OH/4H-SiC(0001) (1 OH per surface Si site), etch step (*C)3Si(OH) + HBr(g) → (*C)2SiBr(OH) + *CH (HBr breaking the Si-C back bond), 0.98 nm² surface cell | rev-vdW-DF2//r²SCAN+rVV10 (remark: r2SCAN+rVV10 missed its lab check on barriers; on the hexagonally stacked one of this polytype's two terraces) | energy barrier from the adsorbed reactants to the transition state: 3.63 eV | transition state energy ETS referenced to the free reactants: 3.35 eV | ΔE‡_rev (from an intermediate): 0.61 eV | Ea,overall (largest value of later-state energy minus earlier-state energy): 3.63 eV
amorphous Al2O3 surface with an OH density of 7.2 nm⁻², reaction O-H* + HfI4 → O-HfI3* + HI, 1.11 nm² supercell | ωB97M-V//r²SCAN+rVV10 (remark: r2SCAN+rVV10 missed its lab check on barriers; a higher saddle may lie on the way; a lower path may exist; includes a surface proton's move; one patch of a glass that a learned potential made; other bonds change too; the slab has a lower form) | Ea from the adsorbed state: 1.15 eV
methylated amorphous SiO2 (a model of SiOCH), with 2.8 Si-CH3 and 1.4 OH per nm², reaction O-H* + SnCl4 → O-SnCl3* + HCl, 1.45 nm² cell | rev-vdW-DF2//r²SCAN+rVV10 (remark: r2SCAN+rVV10 missed its lab check on barriers; one patch of a glass that a learned potential made; the slab may have a lower form) | Ea from the adsorbed state: 0.72 eV | ΔETS (vs. separated reactants): 0.28 eV
germanium (100) surface, 2×1 dimer reconstruction, with one hydrogen atom on each dimer atom, reaction GeCl4 → GeCl3* + Cl*, 1.28 nm² supercell | rev-vdW-DF2//r²SCAN+rVV10 (remark: r2SCAN+rVV10 missed its lab check on barriers; from a constrained structure, not a true saddle) | Ea from the adsorbed state: 0.86 eV | ΔETS (vs. separated reactants): 0.54 eV
F-covered amorphous HfO2 (6.7 F atoms/nm²), etch step *HfF5 + *O + HF(g) + H2O(g) → *HfF5-F + *O-H + H2O(g) (HF splitting its H-F bond over HfF5 and O, with H2O as the proton's relay), at a site where one Hf atom starts bonded to F at 1.89, F at 2.06, F at 2.09, F at 2.15, F at 2.16, O at 1.96 Å, 1.19 nm² cell | rev-vdW-DF2//r²SCAN+rVV10 (remark: not checked against measurements; a barrierless path may exist; a higher saddle may lie on the way; a lower path may exist; one patch of a glass that a learned potential made; one site of one small amorphous model; the saddle may be that of another motion; the surface is metastable, as it has a lower form) | intrinsic activation energy (relative to the adsorbed reactant): 0.80 eV | apparent activation barrier relative to the separated reactants: -0.93 eV | ETS − E_products(ads): 0.46 eV
clean Si(001) 2×1, reaction GeH3CH3(g) → GeH2CH3* + H* (dissociative adsorption) at neighbouring atoms of two dimers in one row (bare Si and bare Si), 2.36 nm² surface cell | RPBE//r²SCAN+rVV10 (remark: r2SCAN+rVV10 missed its lab check on barriers) | activation barrier from the adsorbed state: 0.48 eV | relative energy of the transition state (zero = separated reactants): 0.39 eV
bare Mo(110), reaction MoO2(acac)2 → MoO2(acac)2* (between the inhibitors; MoO2(acac)2 = bis(acetylacetonato)dioxomolybdenum) at a full inhibitor layer of bis(dimethylamino)dimethylsilane (bound by SiMe2(NMe2)2 → SiC6H17N2* + ½ H2; 2.0 per nm²), 1.54 nm² cell | rev-vdW-DF2//r²SCAN+rVV10 (remark: not checked against measurements; the adsorbed precursor is ionized, so this holds only at about one per cell; the inhibitors move aside, over an unknown barrier; the top may be a constrained point on the way into the layer) | Ea from the adsorbed state: 1.38 eV
RuAl(110), terrace coverage 4.0 Br/nm², etch step *AlBr2 + *Br → AlBr3(g) (the Al is an adatom, and takes Br from the terrace), 1.00 nm² surface cell | rev-vdW-DF2//r²SCAN+rVV10 (remark: not checked against measurements; its electronic state is in doubt; r2SCAN+rVV10's magnetism here may be an artefact) | activation energy Ea: 0.13 eV | ETS − E_products(ads): 0.02 eV | maximum energy climb along the path through desorption, from any state to a later one: 2.55 eV
hydroxylated monoclinic ZrO2(001) with 7.5×10¹⁴ cm⁻² bridging OH groups, reaction O-H* + O-HfCl3* → (O)2HfCl2* + HCl (later ligand exchange; following O-H* + HfCl4 → O-HfCl3* + HCl; the grafted Hf is bonded to two O and one OH of the surface), 1.07 nm² surface cell | r²SCAN+rVV10 (remark: this method missed its lab check on barriers; a lower path may exist; the saddle may be that of another motion) | reaction barrier: 1.99 eV | barrier for the back reaction of the adsorbed products: 0.14 eV | overall barrier height, largest energy difference between any state and a later, higher one, counting desorption: 2.34 eV
amorphous Hf2Si2O5N2, reaction Si-O + H2O → Si-OH + H-O of one molecule with one Si-O bond, at one 1.62 Å bond picked for a low transition state and for a low product, with the attacked Si bonded to 3 O and 1 N, and the leaving O to 2 Si at an angle of 132° to the bond | PBE0-D3(BJ) on r²SCAN+rVV10 geometries (remark: barely checked against measurements; a learned potential made the glass; other bonds change too; probably about 0.2 eV too low, to judge by coupled cluster on molecules; the search is unsure in glasses with a metal; includes the molecule's move from another atom, where it may react more easily) | E_act with respect to the molecule's most favorable state next to the bond: 1.74 eV
CuCl (110), ligand transfer Cl* + H(Me2amd) → Me2amd* + HCl (Me2amd = N,N'-dimethylacetamidinate), which hands Me2amd to a top Cu atom (originally bonded to 3 Cl), 1.60 nm² surface cell | RPBE//r²SCAN+rVV10 (remark: r2SCAN+rVV10 missed its lab check on barriers; a higher saddle may lie on the way; the whole slab distorted, so it may not be the real surface) | intrinsic activation energy (relative to the adsorbed reactant): 1.62 eV | apparent activation barrier relative to the separated reactants: 1.39 eV | backward barrier from an intermediate: 0.08 eV
H-covered GaP(001)-2×2, reaction SiH4(g) + H* → SiH3* + H2(g) (exchange with a surface group; the molecule's H atom bonds to the surface group's H atom, and the rest of the molecule stays on the surface) at a surface P atom, one hydrogen atom per dimer, 1.18 nm² surface cell | ωB97M-V//r²SCAN+rVV10 (remark: not checked against measurements) | activation barrier from the adsorbed state: 1.86 eV | relative energy of the transition state (zero = separated reactants): 1.54 eV | barrier for the back reaction of the adsorbed products: 1.07 eV | overall barrier height, largest energy difference between any state and a later, higher one, counting desorption: 1.86 eV